crystal & case & theory & remark & vacuum level offset between the modified and unmodified surfaces (modified minus unmodified), referenced to the bulk-like region of the slab [eV] \\
\hline
initially pristine α-MoO$_{3}$(010) with HBr adsorbed at 3.1 nm⁻² & 1.29 nm² cell & rev-vdW-DF2//r2SCAN+rVV10 & a rebuilt layer, which a real surface needn't reach; the slab may be too thin & -0.42 \\
amorphous Si2N2O with 1.7 NH2, 3.4 OH and 3.4 NH per nm², after replacing 3.4 OH per nm² by Br & 1.18 nm² cell & rev-vdW-DF2//r2SCAN+rVV10 & one patch of a glass that a learned potential made; the starting surface has a lower form & 0.22 \\
InP (110) surface, bare before adsorption, with 8.2 × 10¹⁴ I atoms/cm² adsorbed & 1.47 nm² cell & HSE06//r2SCAN+rVV10 & a rebuilt layer, which a real surface needn't reach; r2SCAN+rVV10 missed its lab check on level shifts & 1.66 \\
initially clean α-Al$_{2}$O$_{3}$(1$\bar{1}$02) surface with 0.8 O atoms per nm² each replaced by 2 Br & 1.22 nm² cell & r2SCAN+rVV10 & - & 0.90 \\
initially bare rutile SnO2(110), after replacing 3.1 O per nm² by S & 1.29 nm² cell & rev-vdW-DF2//r2SCAN+rVV10 & sensitive to the slab's thickness & -0.29 \\
S-covered Ge(100) at 6.3 S atoms/nm², starting from the clean p(2×2) buckled-dimer surface & 1.28 nm² cell & HSE06//r2SCAN+rVV10 & a rebuilt layer, which a real surface needn't reach; r2SCAN+rVV10 missed its lab check on level shifts & 0.88 \\
hydroxylated m-ZrO$_{2}$(001) (7.5 bridging OH/nm²) after adsorption of 3.7 HF/nm² & 1.07 nm² cell & rev-vdW-DF2//r2SCAN+rVV10 & - & 0.27 \\
α-quartz SiO2(10-10) with 7.6 vicinal silanols per nm², after adsorbing 6.1 HF per nm² & 1.31 nm² cell & RPBE//r2SCAN+rVV10 & - & 0.20 \\
amorphous HfO2 with 6.7 OH per nm², after adsorbing 1.7 HCl per nm² & 1.20 nm² cell & rev-vdW-DF2//r2SCAN+rVV10 & a rebuilt layer, which a real surface needn't reach; one patch of a glass that a learned potential made & 0.76 \\
GaAs (110) surface, bare before adsorption, with 13.3 × 10¹⁴ Cl atoms/cm² adsorbed & 1.35 nm² cell & rev-vdW-DF2//r2SCAN+rVV10 & a rebuilt layer, which a real surface needn't reach; r2SCAN+rVV10 missed its lab check on level shifts & 1.44 \\
tetragonal SrTiO$_{3}$(001), SrO-ended, hydroxylated and restructured, bearing OH bridged between two Sr as well as lattice OH, with 5.0 HF nm⁻² adsorbed & 1.21 nm² cell & HSE06//r2SCAN+rVV10 & a rebuilt layer, which a real surface needn't reach & 0.88 \\
initially bare diamond(100), with symmetric dimers (2×1), after adsorbing 11.9 HF per nm² & 1.01 nm² cell & RPBE//r2SCAN+rVV10 & r2SCAN+rVV10 missed its lab check on level shifts; r2SCAN+rVV10's magnetism here may be an artefact & 0.15 \\
F-exchanged β-Si$_{3}$N$_{4}$(10$\bar{1}$0) (initially 4.5 NH$_{2}$ and 4.5 NH per nm², 4.5 NH$_{2}$ per nm² replaced by F) & 1.32 nm² cell & RPBE//r2SCAN+rVV10 & - & 1.73 \\
(0001) surface of AlN with an F : top-Al ratio of 3 : 4, loaded with 1.0 HF/nm² & 1.00 nm² cell & HSE06//r2SCAN+rVV10 & a rebuilt layer, which a real surface needn't reach; the polar slab has an unscreened field & 0.60 \\
GaN (10$\bar{1}$0) surface, bare before adsorption, with 8.1 × 10¹⁴ H atoms/cm² adsorbed & 0.99 nm² cell & rev-vdW-DF2//r2SCAN+rVV10 & - & -0.14 \\
I-covered Si(100) at 8.5 I atoms/nm², starting from the clean p(2×2) buckled-dimer surface & 1.18 nm² cell & r2SCAN+rVV10 & a rebuilt layer, which a real surface needn't reach; this method missed its lab check on level shifts & 0.43 \\